We ran r2SCAN+SOC on Ta4VC5 in R-3m and found that its mean density of states in a window of roughly ±0.4 eV centred on EF is 0.349 states/eV per atom.

When Al12MoNb2Ta in Pmmm is calculated with SCAN, the mean density of states in a window of roughly ±0.4 eV centred on EF is 0.243 states/eV per atom.

When a neutral Ti vacancy in ScTiH4 in R-3m (24-atom cell) is calculated with GGA-PBEsol, the mean density of states in a window of roughly ±0.4 eV centred on EF is 0.259 states/eV per atom.

We ran GGA-PBEsol on a neutral copper-on-antimony antisite defect in CuSrSb in P63/mmc (24-atom cell) (remark: doubtful) and found that its mean density of states in a window of roughly ±0.4 eV centred on EF is 0.206 states/eV per atom.

When a nanosheet of ZrSnS2Se2 is calculated with DFT-LDA (remark: doubtful), the mean density of states in a window of roughly ±0.4 eV centred on EF is 0.184 states/eV per atom.

When Hf3Zr5C2N6 in Pm is calculated with WC, the mean density of states in a window of roughly ±0.4 eV centred on EF is 0.281 states/eV per atom.

We ran r²SCAN on boron substituting for carbon in InHf2C MAX phase in P63/mmc (25% B) and found that its mean density of states in a window of roughly ±0.4 eV centred on EF is 0.312 states/eV per atom.

We ran DFT-LDA on a neutral barium vacancy in CuBa2HgO4 in P4/mmm (32-atom cell) and found that its mean density of states in a window of roughly ±0.4 eV centred on EF is 0.277 states/eV per atom.

When Co4CrTi in F-43m is calculated with DFT-LDA, the mean density of states in a window of roughly ±0.4 eV centred on EF is 1.648 states/eV per atom, the spin polarization around the Fermi energy is -1.67 % and the maximum local spin moment is 2.345 μ_B.

When Mo is calculated with optB88-vdW, the mean density of states in a window of roughly ±0.4 eV centred on EF is 0.649 states/eV per atom.

When a neutral oxygen vacancy (site 3 of 3) in Ti3YBa2O8 in P4/mmm (28-atom cell) is calculated with GGA-PBE, the mean density of states in a window of roughly ±0.4 eV centred on EF is 0.341 states/eV per atom.

We ran r²SCAN on D024 Pt3Hf in P63/mmc and found that its mean density of states in a window of roughly ±0.4 eV centred on EF is 0.186 states/eV per atom.